Computed values

formula & symmetry & system & theory & remark & result \\
\hline
Ni$_4$PtCo$_2$Fe & #47 & - & DFT-r2SCAN & - & compression modulus 214 GPa \\
MoTi$_2$Ge$_2$Si$_4$ & #21 & biaxial ε$_∥$ = +1.5%, (100) plane & r²SCAN-L & - & electronic density of states near the Fermi level (within about 0.2 eV) 0.326 states/eV per atom \\
CeCs$_2$Br$_6$ & #164 & - & DFT-PBEsol & - & compression modulus 12 GPa \\
FeMn & Pm-3m & - & DFT-PBEsol & doubtful & energy relative to the Pmma phase 157.9 meV per atom \\
C2H12Al2N2 & P21/c & - & HSE06+D3(BJ) & doubtful: it includes the strain energy of another functional's geometry & enthalpy of formation -0.17 eV atom⁻¹ \\
ZnSiSbP & I212121 & - & DFT-HSE06 & - & enthalpy of formation -0.13 eV atom⁻¹ \\
Mn6FeInO2 & Fm-3m & - & BLYP & - & electronic density of states near the Fermi level (within about 0.2 eV) 0.573 states/eV per atom; spin polarisation in the vicinity of the Fermi level 4.89 %; largest local magnetic moment (spin contribution) 3.249 Bohr magnetons \\
TiVCr2N4 & Pmmm & at 2 GPa & PET-OMat-S (machine-learned potential) & - & mean atomic volume 8.9 Å^3/atom \\
ZrPr$_2$O$_2$ & #139 & - & DFT-HSE06 & doubtful: it relaxed to a cell whose proportions differ from the given one's by over 8% & theoretical band gap E$_g$ 0.00 eV \\
GeSe2 & Fdd2 & - & DFT-r2SCAN & - & m$_e$* 3.58 mₑ \\
ordered Ru$_3$Al$_2$Si$_{0.5}$Ge$_{0.5}$ & #12 & +0.5% strain applied along the [100] axis & DFT-r2SCAN & - & electronic density of states near the Fermi level (within about 0.4 eV) 0.542 states/eV per atom; ΔE vs. the undeformed cell 0.318 meV per atom; stress along the uniaxial loading direction (positive for tension) 1.615 GPa \\
VZr$_2$S$_4$Te$_2$ & #8 & strained +4.5% in shear between [010] and [001] & HSE06+D3(BJ) & - & largest local magnetic moment (spin contribution) 1.810 Bohr magnetons \\